1. (110)-oriented SrTiO$_3$/BaTiO$_3$ perovskite superlattice, 1 and 1 cation planes in turn, stress-free, space group Pm, pseudocubic axes a ≤ b: DFT (PBEsol) (remark: not checked against measurements; the cell is polar, so this may be a frozen ferroelectric's response; omits the quantum motion that keeps real SrTiO3 non-polar) ionic polarisation using formal charges 19.0 μC/cm2
2. perovskite-phase SrTiO$_3$ with 1 indium and 1 tantalum co-substituted for titanium in every 4 formula units, lowest arrangement found, stress-free, space group P1, pseudocubic axes a ≤ b ≤ c: DFT (LDA) (remark: not checked against measurements; the cell is polar, so this may be a frozen ferroelectric's response; omits the quantum motion that keeps real SrTiO3 non-polar; includes local shifts around the defects) ionic polarisation using formal charges 6.7 μC/cm2
3. a (110) superlattice of rutile TiO2 and SiO2, 2 and 2 cation planes in turn, stress-free, space group Pmma, the ideal rutile cell's axes a ≤ b: r2SCAN+rVV10 (remark: not checked against measurements; functionals disagree on whether it's polar; undoped rutile TiO2 comes out much too soft) ionic polarisation using formal charges 0.0 μC/cm2
4. perovskite SrTiO3 with 1 Hf for Ti in 4 formula units, (001) film at -1% biaxial strain, space group P1, pseudocubic axes a ≤ b: DFT (LDA) (remark: not checked against measurements; functionals give different space groups; for one orientation of the dopants; the cell is polar, so this may be a frozen ferroelectric's response; omits the quantum motion that keeps real SrTiO3 non-polar; includes local shifts around the defects) ionic polarisation using formal charges 8.4 μC/cm2
5. Ba-doped SrTiO$_3$ perovskite (3 Ba replacing Sr per 4 f.u.), lowest arrangement found, (001) film at +1% biaxial strain, space group Pmm2, pseudocubic axes a ≤ b: DFT (LDA) (remark: not checked against measurements; for one orientation of the dopants; the cell is polar, so this may be a frozen ferroelectric's response; omits the quantum motion that keeps real SrTiO3 non-polar; includes local shifts around the defects) ionic polarisation using formal charges 20.1 μC/cm2
6. (001)-oriented SrTiO$_3$/CaTiO$_3$ perovskite superlattice, 1 and 1 cation planes in turn, stress-free, space group Pmc21, pseudocubic axes a ≤ b: DFT (PBEsol) (remark: not checked against measurements; the cell is polar, so this may be a frozen ferroelectric's response; omits the quantum motion that keeps real SrTiO3 non-polar) ionic polarisation using formal charges 17.1 μC/cm2
7. (111)-oriented SrTiO$_3$/BaZrO$_3$ perovskite superlattice, 3 and 1 cation planes in turn, stress-free, space group P1, pseudocubic axes a ≤ b ≤ c: DFT (LDA) (remark: not checked against measurements; functionals disagree on how polar it is; the cell is polar, so this may be a frozen ferroelectric's response; omits the quantum motion that keeps real SrTiO3 non-polar) ionic polarisation using formal charges 4.0 μC/cm2
8. CaTiO$_3$-based perovskite alloy with 2 La on the Ca sublattice and 2 Al on the Ti sublattice per 8 formula units, one quasi-random cell, stress-free, space group P1, pseudocubic axes a ≤ b ≤ c: DFT (LDA) (remark: not checked against measurements; the perovskite cell's tilts and polarity may come from its cation order; the cell is polar, so this may be a frozen ferroelectric's response; includes local shifts around the defects) ionic polarisation using formal charges 4.1 μC/cm2
9. perovskite-type SrTiO$_3$ incorporating 1 Ga on the Ti sublattice and 1 H in the interstices per 8 formula units, lowest arrangement found, stress-free, space group Pm, pseudocubic axes a ≤ b ≤ c: DFT (LDA) (remark: not checked against measurements; functionals disagree on whether it's polar; the cell is polar, so this may be a frozen ferroelectric's response; omits the quantum motion that keeps real SrTiO3 non-polar; includes local shifts around the defects) ionic polarisation using formal charges 7.5 μC/cm2
10. TiO$_2$:In,Li (rutile, 1 In_Ti + 1 Li_i in 8 f.u.), lowest arrangement found, stress-free, space group P1, the ideal rutile cell's axes a ≤ b: r2SCAN+rVV10 (remark: not checked against measurements; functionals disagree on how polar it is; the cell is polar, so this may be a frozen ferroelectric's response; undoped rutile TiO2 comes out much too soft; includes local shifts around the defects) ionic polarisation using formal charges 7.0 μC/cm2
11. rutile TiO$_2$ with 1 Mg_Ti and 1 V_O per 8-f.u. cell, lowest arrangement found, (001) film at +2% biaxial strain, space group P1, the ideal rutile cell's axes a ≤ b: DFT (PBEsol) (remark: not checked against measurements; functionals disagree on whether it's polar; the cell is polar, so this may be a frozen ferroelectric's response; undoped rutile TiO2 comes out much too soft; includes local shifts around the defects) ionic polarisation using formal charges 14.1 μC/cm2
12. superlattice built from repeated rutile TiO$_2$/SnO$_2$ (100) bilayers, 1 and 1 cation planes in turn, stress-free, space group Cmm2, the ideal rutile cell's axes: r2SCAN+rVV10 (remark: not checked against measurements; the cell is polar, so this may be a frozen ferroelectric's response; undoped rutile TiO2 comes out much too soft) ionic polarisation using formal charges 11.0 μC/cm2
13. a (110) superlattice of rutile TiO2 and GeO2, 1 and 3 cation planes in turn, stress-free, space group Pmm2, the ideal rutile cell's axes a ≤ b: DFT (PBEsol) (remark: not checked against measurements; functionals disagree on whether it's polar; the cell is polar, so this may be a frozen ferroelectric's response; undoped rutile TiO2 comes out much too soft) ionic polarisation using formal charges 2.2 μC/cm2
14. rutile-type TiO$_2$ with 1 Ta on the Ti sublattice and 1 N on the O sublattice per 8-formula-unit cell, lowest arrangement found, stress-free, space group Cm, the ideal rutile cell's axes a ≤ b: DFT (PBEsol) (remark: not checked against measurements; the cell is polar, so this may be a frozen ferroelectric's response; undoped rutile TiO2 comes out much too soft; includes local shifts around the defects) ionic polarisation using formal charges 4.4 μC/cm2
15. SrTiO$_3$ in its perovskite form, (110) film clamped to the lattice of LaNiO3, space group Imm2, pseudocubic axes a ≤ b: DFT (PBEsol) (remark: not checked against measurements; functionals disagree on whether it's polar; the cell is polar, so this may be a frozen ferroelectric's response; omits the quantum motion that keeps real SrTiO3 non-polar) ionic polarisation using formal charges 7.4 μC/cm2
16. SrTiO$_3$ in its perovskite form, (110) film at +2% biaxial strain, space group Cc, pseudocubic axes a ≤ b: DFT (LDA) (remark: not checked against measurements; the cell is polar, so this may be a frozen ferroelectric's response; its symmetry isn't settled; omits the quantum motion that keeps real SrTiO3 non-polar) ionic polarisation using formal charges 16.1 μC/cm2
17. CaTiO$_3$ in its perovskite form, (111) film at +2% biaxial strain, space group Pc, pseudocubic axes a ≤ b ≤ c: DFT (PBEsol) (remark: not checked against measurements; the cell is polar, so this may be a frozen ferroelectric's response) ionic polarisation using formal charges 14.9 μC/cm2
18. CaTiO$_3$-based perovskite alloy with 1 Al on the Ti sublattice and 1 F on the O sublattice per 8 formula units, lowest arrangement found, stress-free, space group P1, pseudocubic axes a ≤ b ≤ c: DFT (PBEsol) (remark: not checked against measurements; the cell is polar, so this may be a frozen ferroelectric's response; includes local shifts around the defects) ionic polarisation using formal charges 7.0 μC/cm2
19. Hf-doped Sr$_3$Ti$_2$O$_7$ (Ruddlesden-Popper phase, 2 Ti replaced per 2 formula units), lowest arrangement found, stress-free, space group Cc, the ideal Ruddlesden-Popper cell's axes a ≤ b: DFT (LDA) (remark: not checked against measurements; the cell is polar, so this may be a frozen ferroelectric's response; includes local shifts around the defects) ionic polarisation using formal charges 6.0 μC/cm2
20. Hf-doped BaTiO$_3$ perovskite (6 Hf replacing Ti per 8 f.u.), one quasi-random cell, stress-free, space group P4mm, pseudocubic axes a ≤ b ≤ c: r2SCAN+rVV10 (remark: not checked against measurements; the cell is polar, so this may be a frozen ferroelectric's response; includes local shifts around the defects) ionic polarisation using formal charges 7.2 μC/cm2
21. anatase TiO$_2$ co-doped with 1 Bi and 1 Ta on Ti sites per 8 formula units, lowest arrangement found, stress-free, space group P1, the ideal anatase cell's axes a ≤ b: DFT (PBEsol) (remark: not checked against measurements; the cell is polar, so this may be a frozen ferroelectric's response; includes local shifts around the defects) ionic polarisation using formal charges 5.6 μC/cm2
22. perovskite-type CaTiO$_3$ incorporating 1 Al on the Ti sublattice and 1 H in the interstices per 8 formula units, lowest arrangement found, stress-free, space group P1, pseudocubic axes a ≤ b ≤ c: r2SCAN+rVV10 (remark: not checked against measurements; the cell is polar, so this may be a frozen ferroelectric's response; includes local shifts around the defects) ionic polarisation using formal charges 5.3 μC/cm2
23. rutile TiO$_2$ with 2 Al_Ti and 1 V_O per 16-f.u. cell, lowest arrangement found, stress-free, space group Fmm2, the ideal rutile cell's axes a ≤ b: r2SCAN+rVV10 (remark: not checked against measurements; functionals disagree on whether it's polar; the cell is polar, so this may be a frozen ferroelectric's response; undoped rutile TiO2 comes out much too soft; includes local shifts around the defects) ionic polarisation using formal charges 7.5 μC/cm2
24. (110)-oriented SrTiO$_3$/SrHfO$_3$ perovskite superlattice, 1 and 1 cation planes in turn, stress-free, space group P21, pseudocubic axes a ≤ b: r2SCAN+rVV10 (remark: not checked against measurements; the cell is polar, so this may be a frozen ferroelectric's response; omits the quantum motion that keeps real SrTiO3 non-polar) ionic polarisation using formal charges 14.5 μC/cm2